First-principles data

With DFT (r2SCAN), we obtain for ordered CdS$_{0.5}$Se$_{0.25}$Te$_{0.25}$ (Cm) (-3% biaxial strain in the (001) plane, other dimensions held) a CBM effective mass of 0.13 m_0.
With DFT (LDA), we obtain for MoSeS (P$\bar{6}$m2) (+1.5% biaxial strain in the (0001) plane, other dimensions held) a CBM effective mass of 0.74 m_0.
With DFT (PBEsol), we obtain for Sn$_3$N$_4$ (P31c) (remark: doubtful: the gap is so narrow that the bands may be inverted) a CBM effective mass of 0.09 m_0.
Calculations on wurtzite MgTe with PBE+D3(BJ) yield a CBM effective mass of 0.18 m_0.
With DFT (PBE), we obtain for In3AlO6 (R3) a CBM effective mass of 0.21 m_0.
Calculations on ordered Mg$_{0.75}$Hg$_{0.25}$F$_2$ (Pmmm) with DFT (PBEsol) yield a CBM effective mass of 0.70 m_0.
Calculations on Ga4Te2SeS (P3m1) with PBEsol+D3(BJ) (remark: doubtful: the gap is so narrow that the bands may be inverted) yield a CBM effective mass of 0.09 m_0.
Calculations on In$_4$Al$_3$P$_7$ (R3m) with DFT (PBE) yield a CBM effective mass of 0.11 m_0.
With DFT (PBE), we obtain for InGa$_2$Al$_3$P$_6$ (Pm) (+1.5% biaxial strain in the (010) plane) (remark: doubtful) a CBM effective mass of 0.40 m_0.
With DFT (PBEsol), we obtain for NaAuC$_2$N$_2$ (R$\bar{3}$) (+1% biaxial strain in the (0001) plane) a CBM effective mass of 0.22 m_0.
Calculations on ordered CuIn$_{0.5}$Al$_{0.5}$O$_2$ (C2/m) (+1% uniaxial strain along [100], other dimensions held) with DFT (PBEsol) yield a CBM effective mass of 0.51 m_0.
With DFT (PBEsol), we obtain for ScNbO4 (P21) (remark: doubtful) a CBM effective mass of 2.43 m_0.
Calculations on wurtz-stannite Li$_2$CdSnS$_4$ (+3.6% biaxial strain in the (001) plane) with DFT (LDA) yield a CBM effective mass of 0.23 m_0.
With DFT (PBE), we obtain for ordered Hf$_{0.25}$Ti$_{0.75}$O$_2$ (Cmmm) (remark: doubtful) a CBM effective mass of 1.07 m_0.
Calculations on GeC (P6$_3$/mmc) with DFT (r2SCAN) yield a CBM effective mass of 0.13 m_0.
With AM05, we obtain for In$_2$ScAlO$_6$ (P$\bar{6}$m2) a CBM effective mass of 0.27 m_0.
With DFT (PBE), we obtain for Ta$_2$NbVO$_{10}$ (Pm) (+1% biaxial strain in the (100) plane) (remark: doubtful) a CBM effective mass of 3.23 m_0.
Calculations on SrAl$_2$B$_2$O$_7$ (R32) with DFT (PBEsol) yield a CBM effective mass of 0.54 m_0.
Calculations on CsRbAgBiCl$_6$ (F$\bar{4}$3m) with DFT (r2SCAN) yield a CBM effective mass of 0.38 m_0.
Calculations on ordered PbS$_{0.2}$Te$_{0.8}$ (I4/mmm) (at 1.5 GPa) with SCAN yield a CBM effective mass of 0.19 m_0.
With DFT (LDA), we obtain for YInN$_2$ (P3m1) a CBM effective mass of 0.12 m_0.
With DFT (PBEsol), we obtain for LaGeAlTiO$_6$ (F$\bar{4}$3m) a CBM effective mass of 0.43 m_0.
With DFT (PBE), we obtain for rutile TiO$_2$ (-1.6% uniaxial strain along [001]) (remark: doubtful) a CBM effective mass of 0.84 m_0. When unstrained TiO2 (anatase, I41/amd) is measured, the electron mass is 1 m_e (smallest effective mass, slightly oxygen-deficient).
With DFT (PBEsol), we obtain for In$_2$Ga$_3$AlN$_6$ (P3m1) a CBM effective mass of 0.25 m_0.